Calculated properties

Q: What does LC-ωPBE-D3(BJ)/SMD//B3LYP-D4 with no outer waters and a literature proton hydration energy give for [Ag(C2HO4)(H2O)2] = [Ag(C2O4)(H2O)2]⁻ + H⁺ in aqueous solution (ligand, in any protonation state: oxalate) (remark: the same calculation in ωB97M-V/SMD missed its lab check; the method's mean absolute error on like measurements is 4.1 log units)?
A: The −log K_a at 25 °C is 5.3.

Q: What does r²SCAN-D4/SMD//B3LYP-D4 with no outer waters and a literature proton hydration energy give for the aqueous deprotonation reaction [Ce(C4H4O6)(H2O)6]⁺ → [Ce(C4H4O6)(OH)(H2O)5] + H⁺ (ligand, in any protonation state: L-tartrate) (remark: the same calculation in ωB97M-V/SMD missed its lab check; the method's mean absolute error on like measurements is 4.0 log units; Ce's f orbital was held fixed, which can move it by several kJ/mol)?
A: The −log K_a at 25 °C is 10.1.

Q: What does ωB97M-V/SMD//B3LYP-D4 with 12 explicit outer waters give for the dissociation of aqueous [Al(C2H4NO2)(H2O)4]²⁺ into [Al(C2H4NO2)(OH)(H2O)3]⁺ and H⁺ (ligand, in any protonation state: glycinate) (remark: this method missed its lab check; the method's mean absolute error on like measurements is 1.6 log units)?
A: The −log K_a at 25 °C is 3.3 and the standard reaction free energy ΔG° at 25 °C is 19.0 kJ mol⁻¹.

Q: What does PBE0-D3(BJ)/SMD//B3LYP-D4 with no outer waters and a literature proton hydration energy give for the aqueous deprotonation reaction [Sr(C5H7O2)(H2O)6]⁺ → [Sr(C5H7O2)(OH)(H2O)5] + H⁺ (ligand, in any protonation state: acetylacetonate) (remark: the same calculation in ωB97M-V/SMD missed its lab check; the method's mean absolute error on like measurements is 4.1 log units)?
A: The −log K_a at 25 °C is 18.7.

Q: What does DLPNO-CCSD(T)/CBS//B3LYP-D4 plus ωB97M-V/SMD solvation with no outer waters and a literature proton hydration energy give for [As(C4H4O6)(OH)] = [As(C4H3O6)(OH)]⁻ + H⁺ in aqueous solution (ligand, in any protonation state: L-tartrate) (remark: the same calculation in ωB97M-V/SMD missed its lab check; the method's mean absolute error on like measurements is 4.4 log units)?
A: The −log K_a at 25 °C is 3.7.

Q: What does PBE0-D3(BJ)/SMD//B3LYP-D4 with no outer waters and a literature proton hydration energy give for the dissociation of aqueous [Ru(C2H8N2)(H2O)4]²⁺ into [Ru(C2H8N2)(OH)(H2O)3]⁺ and H⁺ (ligand, in any protonation state: ethylenediamine) (remark: the same calculation in ωB97M-V/SMD missed its lab check; the method's mean absolute error on like measurements is 4.1 log units)?
A: The −log K_a at 25 °C is 12.6.

Task: estimate the LC-ωPBE-D3(BJ)/SMD//B3LYP-D4 with no outer waters and a literature proton hydration energy result for the aqueous deprotonation with ligand loss [Mn(C5H7O2)(H2O)4]⁺ → [Mn(C5H7O2)(OH)(H2O)2] + H2O + H⁺ (ligand, in any protonation state: acetylacetonate) (remark: the same calculation in ωB97M-V/SMD missed its lab check; the method's mean absolute error on like measurements is 4.1 log units).
Answer: −log K_a at 25 °C 12.9

Task: estimate the ωB97M-V/SMD//B3LYP-D4 with 12 explicit outer waters result for the equilibrium [Y(NH2OH)(H2O)7]³⁺ ⇌ [Y(NH2O)(H2O)6]²⁺ + H2O + H⁺ in aqueous solution (ligand, in any protonation state: hydroxylamine) (remark: this method missed its lab check; the method's mean absolute error on like measurements is 1.6 log units).
Answer: −log K_a at 25 °C 8.0 and standard reaction free energy ΔG° at 25 °C 45.7 kJ mol⁻¹

Q: What does LC-ωPBE-D3(BJ)/SMD//B3LYP-D4 with no outer waters and a literature proton hydration energy give for the aqueous deprotonation with ligand loss [Sr(NO3)(H2O)8]⁺ → [Sr(NO3)(OH)(H2O)6] + H2O + H⁺ (ligand, in any protonation state: nitrate) (remark: the same calculation in ωB97M-V/SMD missed its lab check; the method's mean absolute error on like measurements is 4.1 log units)?
A: The −log K_a at 25 °C is 19.1.

Q: What does PBE0-D3(BJ)/SMD//B3LYP-D4 with 12 explicit outer waters give for the aqueous equilibrium [Ni(C10H12N2O8)(H2O)]²⁻ ⇌ [Ni(C10H12N2O8)(OH)]³⁻ + H⁺ (ligand, in any protonation state: ethylenediaminetetraacetate) (remark: the same calculation in ωB97M-V/SMD missed its lab check; the method's mean absolute error on like measurements is 2.2 log units; a species may have a lower form)?
A: The −log K_a at 25 °C is 13.5.

Q: What does PBE0-D3(BJ)/SMD//B3LYP-D4 with no outer waters and a literature proton hydration energy give for the aqueous equilibrium [Zr(C3H2O4)2(H2O)4] ⇌ [Zr(C3H2O4)2(OH)(H2O)2]⁻ + H2O + H⁺ (ligand, in any protonation state: malonate) (remark: the same calculation in ωB97M-V/SMD missed its lab check; the method's mean absolute error on like measurements is 4.1 log units)?
A: The −log K_a at 25 °C is -0.9.

Q: What does DLPNO-CCSD(T)/CBS//B3LYP-D4 plus ωB97M-V/SMD solvation with no outer waters and a literature proton hydration energy give for the dissociation of aqueous [RhCl(H2O)5]²⁺ into [RhCl(OH)(H2O)4]⁺ and H⁺ (remark: the same calculation in ωB97M-V/SMD missed its lab check; the method's mean absolute error on like measurements is 4.4 log units)?
A: The −log K_a at 25 °C is -1.4.

Q: What does ωB97M-V/SMD//B3LYP-D4 with 12 explicit outer waters give for the reaction [Ta(HPO4)(OH)4(H2O)]⁻(aq) ⇌ [TaO(HPO4)(OH)3(H2O)]²⁻(aq) + H⁺(aq) (ligand, in any protonation state: phosphate) (remark: this method missed its lab check; the method's mean absolute error on like measurements is 1.6 log units)?
A: The −log K_a at 25 °C is 2.4 and the standard reaction free energy ΔG° at 25 °C is 13.9 kJ mol⁻¹.

Q: What does ωB97M-V/SMD//B3LYP-D4 with 12 explicit outer waters give for the aqueous equilibrium [Sc(C4H4O6)(H2O)4]⁺ ⇌ [Sc(C4H3O6)(H2O)4] + H⁺ (ligand, in any protonation state: L-tartrate) (remark: this method missed its lab check; the method's mean absolute error on like measurements is 1.6 log units)?
A: The −log K_a at 25 °C is 3.7 and the standard reaction free energy ΔG° at 25 °C is 21.0 kJ mol⁻¹.

Task: estimate the ωB97M-V/SMD//B3LYP-D4 with 12 explicit outer waters plus a DLPNO-CCSD(T) correction found without them result for [Sn(SO4)(H2O)3] = [Sn(SO4)(OH)(H2O)2]⁻ + H⁺ in aqueous solution (ligand, in any protonation state: sulfate) (remark: the same calculation in ωB97M-V/SMD missed its lab check; the method's mean absolute error on like measurements is 1.9 log units).
Answer: −log K_a at 25 °C 3.4

Q: What does ωB97M-V/SMD//B3LYP-D4 with no outer waters and a literature proton hydration energy give for the aqueous equilibrium [Au(C3H4N2)(H2O)3]³⁺ ⇌ [Au(C3H4N2)(OH)(H2O)2]²⁺ + H⁺ (ligand, in any protonation state: pyrazole) (remark: this method missed its lab check; the method's mean absolute error on like measurements is 4.1 log units)?
A: The −log K_a at 25 °C is -17.8 and the standard reaction free energy ΔG° at 25 °C is -101.7 kJ mol⁻¹.